{"compound": "indium monophosphide (InP)", "space_group": "F-43m", "method": "DFT (r2SCAN)", "Bader charge of P (on the site beside 4 In) [e]": -0.96, "Bader charge of In (on the site beside 4 P) [e]": 0.96}